Computed values

Compound, Symmetry, Case, Theory, Result
PtReS4, P2/m, at 2 GPa, rev-vdW-DF2, longest Re bond length in the first coordination shell 2.396 Å; volumetric change -3.755 %
orthorhombic ReMo₂TiS₈, Pmm2, +1% biaxial strain parallel to (010), PBE+D3(BJ), longest Re bond length in the first coordination shell 2.395 Å; ε⊥ (normal to the (010) plane) -0.122 %
orthorhombic Re₃B, Cmcm, -, r2SCAN, longest Re bond length in the first coordination shell 2.245 Å
orthorhombic PtRuRe₂Si₂, Pmn2₁, +0.8% biaxial strain parallel to (010), PBEsol, longest Re bond length in the first coordination shell 2.579 Å
monoclinic ReMoS₂Te₂, Pm, pressurized to 8 GPa, PBE+D3(BJ), longest Re bond length in the first coordination shell 2.796 Å; volumetric change -10.38 %
monoclinic ReMoW₂Te₈, Pm, pressurized to 4 GPa, PBE+D3(BJ), longest Re bond length in the first coordination shell 2.875 Å; volumetric change -6.796 %
orthorhombic PtReS₂Te₂, Imm2, -1% biaxial strain parallel to (100), PBEsol, longest Re bond length in the first coordination shell 2.786 Å; ε⊥ (normal to the (100) plane) 0.397 %
monoclinic ReMo₃S₆Se₂, Cm, -1.5% biaxial strain parallel to (100), PBE+D3(BJ), longest Re bond length in the first coordination shell 2.540 Å; ε⊥ (normal to the (100) plane) 0.682 %
orthorhombic ReW₂, Fmmm, -1% biaxial strain parallel to (001), PBEsol, longest Re bond length in the first coordination shell 2.706 Å; ε⊥ (normal to the (001) plane) 0.877 %
La3ReO8, Cmcm, +0.5% uniaxial strain along [100], PBEsol, longest Re bond length in the first coordination shell 1.947 Å; mean transverse normal strain -0.206 %
monoclinic MoReO₅, Cc, -1% biaxial strain parallel to (100), PBE, longest Re bond length in the first coordination shell 2.082 Å; ε⊥ (normal to the (100) plane) 0.550 %